First-principles data

Q: What does rev-vdW-DF2 give for the band of the Zn-O stretch of O bonded to Hf and Zn (the higher in wavenumber of 2 such; one mode per cell) at the reacting site after the step Hf-O-H* + ZnEt2 → Hf-O-ZnEt* + C2H6 (earlier: HfCl4 binds at O-H and loses Cl as HCl, then H2O replaces the grafted group's Cl with OH, releasing HCl (three times)) on α-cristobalite SiO₂(101) surface with 4.9 single silanol groups per nm² (in-plane cell area of 1.6 nm²) (remark: the product may have lower forms)?
A: The average length of the bonds undergoing the stretching vibration is 1.853 Å.